Calculated properties

compound; space group; theory; electronic density of states near the Fermi level (within about 0.2 eV) [states/eV per atom]
titanium monocarbide; P63/mmc; PBE; 0.130